Calculated properties

Q: What does DFT-LDA give for neutral In(i) in In6Al (#12) (35-atom cell, Al-rich) (remark: doubtful: it includes the strain energy of another functional's geometry)?
A: The formation enthalpy is -0.42 eV.

Task: estimate the SevenNet-l3i5+D3(BJ) (machine-learned potential) result for neutral v(O) (next to 1 Cu, 2 Ga and 1 In) in Cu2InGaO4 (#51) (32-atom cell, from the pure elements).
Answer: formation enthalpy 3.77 eV

Task: estimate the GGA-PBE result for a neutral C vacancy (site 4 of 4) in Ge5Si3C4 (Pm) (24-atom cell, from the pure elements).
Answer: formation enthalpy -0.89 eV

Task: estimate the PBEsol+D3 result for a neutral P-on-As antisite in Ga2AlPAs2 (Imm2) (30-atom cell, from the pure elements) (remark: doubtful: it includes the strain energy of another functional's geometry).
Answer: formation enthalpy -0.17 eV

Task: estimate the r²SCAN result for neutral v(Ti) (next to 4 C and 2 N) in Ti2ZrCN2 (#107) (30-atom cell, from the pure elements).
Answer: formation enthalpy 5.57 eV

Q: What does PET-OMAD-S+D3(BJ) (machine-learned potential) give for a neutral Se vacancy (site 3 of 5) in Sb8Se5S7 (Pm) (40-atom cell, from the pure elements)?
A: The formation enthalpy is 1.72 eV.

Task: estimate the GGA-PBE result for a neutral Sb-on-Pt antisite in pyrite-type PtSb2 (Pa-3) (24-atom cell, Sb-rich) (remark: doubtful: it includes the strain energy of another functional's geometry).
Answer: formation enthalpy 2.03 eV

Task: estimate the RPBE+D3 result for a neutral In interstitial in InAl3O6 (R3) (40-atom cell, from the pure elements) (remark: doubtful: it includes the strain energy of another functional's geometry).
Answer: formation enthalpy 10.18 eV

Task: estimate the GGA-PBE result for neutral v(Nb) in ZrNbN2 (#187) (36-atom cell, from the pure elements).
Answer: formation enthalpy 3.10 eV

Q: What does MACE-MPA-0 (machine-learned potential) give for neutral Al(Sb) (site 1 of 5) in AlSb (#1) (30-atom cell, Sb-rich)?
A: The formation enthalpy is 0.31 eV.

Task: estimate the MACE-MPA-0 (machine-learned potential) result for neutral v(La) in LaCo2Ge (#166) (32-atom cell, from the pure elements).
Answer: formation enthalpy 3.36 eV

Q: What does GGA-PBEsol give for neutral Cu(Cr) in CuCrHfSe4 (#10) (28-atom cell, from the pure elements)?
A: The formation enthalpy is 1.19 eV.

Q: What does GGA-PBEsol give for neutral v(W) (6-fold site) in W2As3 (#12) (30-atom cell, As-rich)?
A: The formation enthalpy is 1.47 eV.

Task: estimate the GGA-PBE result for a neutral Au vacancy in Au (Fm-3m) (27-atom cell, from the pure elements) (remark: doubtful: it includes the strain energy of another functional's geometry).
Answer: formation enthalpy 0.53 eV
Experimentally, Au (Fm-3m) has a vacancy formation energy of 0.94 eV (monovacancy formation enthalpy, quenching).

Q: What does PET-OMAD-S (machine-learned potential) give for neutral Si(i) in HfTi3Si4 (#6) (32-atom cell, from the pure elements)?
A: The formation enthalpy is 3.39 eV.

Task: estimate the PET-MAD-S 1.6 (machine-learned potential) result for neutral v(C) in Si3CGe2 (#119) (30-atom cell, from the pure elements).
Answer: formation enthalpy 0.09 eV